First-principles data

r2SCAN+rVV10 gives C₃₀H₁₈ (space group P2₁/c) (at p = 4 GPa) a directionally averaged hole effective mass (harmonic mean) of 0.889 m0.
DFT-LDA gives AsSeI (space group P1̄) (in the unit cell of AsSI) a directionally averaged hole effective mass (harmonic mean) of 0.588 m0.